Simulation summary

polar orthorhombic (Pca21) Hf0.5Zr0.5O2 with Si on 6.25% of the cation sites, (111)-oriented film at -1% biaxial strain, single Hf15Zr15Si2O64 special quasirandom structure, lowest unconstrained polarization-switching path found for 32 formula units by HSE06 on r2SCAN+rVV10 geometries (remark: not checked against measurements; the path passes a structure below both polar states) => ΔE_sw (switching barrier) 4.1 meV per formula unit
molybdenum disilicide (MoSi2) [I4/mmm, no. 139], isolated [100] nanowire with a diameter of 0.56 nm, made, 6-atom Mo2Si4 repeat unit by r2SCAN (remark: partly reconstructed from the ideal cut) => electronic DOS per atom at the Fermi energy (smearing applied, Fermi energy in the bandgap) 0.172 states/(eV atom)
SiCl(CH3)3(ads) on Mo(110) by detailed balance with unit sticking on r2SCAN+rVV10//rev-vdW-DF2 (remark: the same calculation in rev-vdW-DF2 missed its lab check on binding energies) => lg(k_des/s⁻¹) at T = 200 °C 8.0, lg(k_des/s⁻¹) at T = 300 °C 9.3, lg(k_des/s⁻¹) at T = 400 °C 10.2
bare W(110), (cyclopentadienyl)tris(dimethylamido)hafnium adsorbed on a full inhibitor layer of trimethylamine (bound by NMe3 → C3H8N* + ½ H2; 3.4 per nm²), 1.48 nm² cell by r2SCAN+rVV10 (remark: not checked against measurements) => non-dissociative adsorption energy (negative if bound) -0.77 eV
gas-phase dissociative electron attachment e⁻ + MoCp2H → MoCpH⁻ + Cp by PBE0-D3(BJ)//ωB97X-D3(BJ) (remark: not checked against measurements) => minimum energy thermochemically required for the reaction at 0 K 4.02 eV
the gas-phase dissociative electron attachment e⁻ + RuF6 → RuF5⁻ + F by PBE0-D3(BJ)//ωB97X-D3(BJ) (remark: not checked against measurements; a ground state's spin is unsure) => minimum energy thermochemically required for the reaction at 0 K -2.86 eV
amorphous 3:2:1 indium-gallium-zinc oxide, O atom (bonded to 2 In and 1 Ga at 1.81 to 2.15 Å) (the higher in coupling of 2 such), quenched sample no. 1, free of defects by r2SCAN (remark: such values missed their lab check; a learned potential made the glass) => ¹⁷O quadrupole coupling C_Q (eQV_zz/h) 4.85 MHz, EFG tensor asymmetry 0.74
gaseous In(PH3)⁻, triplet, anion of: (phosphine)indium by ωB97X-D3(BJ) => indium–phosphorus distance 2.803 Å
uncovered Cu(111) substrate, recoil ejection of Cu from the surface, kick along the outward normal to the Cu atom, which has 9 Cu-Cu bonds to the surface and is outermost, 0.66 nm² cell at 0 K by r2SCAN molecular dynamics (remark: not checked against measurements) => estimated final outward KE of ejected Cu following a recoil of 6.863 eV 1.96 eV
bare TiN(100) surface, benzenethiol adsorbed, 1.16 nm² supercell by r2SCAN+rVV10 => change in the cell's dipole moment on adsorption (positive if its positive end points outward) 0.16 e Å, Δφ on adsorption -0.26 eV, ΔZPE for adsorption 0.02 eV, entropy of adsorption in the harmonic approximation at 250 °C and 1 bar -178 J/(mol K)
bulk crystalline copper acetylacetonate [Cu(acac)2], molecular crystal, space group P21/c, Z = 2 in the primitive cell by r2SCAN+rVV10//rev-vdW-DF2 (remark: the same calculation in rev-vdW-DF2 missed its lab check on differences between like compounds; melting and decomposition are ignored; a very soft mode may overstate the entropy and pressure) => log₁₀(P_sat/Pa) at 25 °C -6.6, log₁₀(P_sat/Pa) at 100 °C -1.8, log₁₀(P_sat/Pa) at 150 °C 0.4, log₁₀(P_sat/Pa) at 200 °C 2.2, T_sub at a vapor pressure of 1 Torr 471 K
titanium aluminide (TiAl) [P4/mmm, no. 123], coherent (111) twin boundary, ε_zz = −3% (z ∥ plane normal), enthalpy at the corresponding fixed σ_zz by LDA on r2SCAN geometries (remark: not checked against measurements) => planar fault energy 53.3 mJ/m²